DFT results

Compound; Space group; System; experiment; Functional; Remark; Result
BiPTa2O4Se4; Cm; -; -; MACE-MPA-0 (machine-learned potential); -; bulk modulus 25 GPa
SnGeS2TeSe; -; freestanding sheet; -; PBE; -; energy of formation -0.17 eV per atom
L11 NiCu; R-3m; (10-10) surface, 3.6 Å film; -; PBEsol; -; surface energy 2.34 J/m²
Pt4Al2P3I3; P3m1; -; -; PW91; -; density of states within about 0.4 eV of the Fermi level 0.354 states/eV per atom
MgGeTi2O6; R3; -; -; PBEsol; -; calculated band gap 1.53 eV
AlCu(11-20) surface; R-3m; slab thickness = 5.6 Å; -; PBE; -; "mean distance to the nearest neighbour 2.499 Å; distance between the film's outermost nuclei 4.013 Å; shortest distance between two atoms 2.468 Å"
ordered InAs0.8Sb0.2(11-20) surface; R3m; slab thickness = 8.7 Å; -; PBEsol; -; "mean distance to the nearest neighbour 2.643 Å; distance between the film's outermost nuclei 7.745 Å; shortest distance between two atoms 2.608 Å"
fcc Ag(111) surface; -; slab thickness = 21.1 Å; Ag (Fm-3m): mean surface energy 1.14 J/m²; PBE+D3; doubtful: it includes the strain energy of another functional's geometry; surface energy 1.40 J/m²
Al2S3; R-3c; (0001) surface, 8.2 Å film; -; r²SCAN; -; ionization potential 7.37 eV
GeS2(0001) surface; P3_221; slab thickness = 9.2 Å; -; PBE; -; ionization potential 6.39 eV
WTeS; Cm; -; -; LDA (VWN); -; calculated band gap 0.85 eV
NaMnO2; P-1; neutral point defect V_Na, 24-site supercell; -; PBE; -; "net spin moment of the cell 1 μB; largest spin moment on one atom 3.765 μB"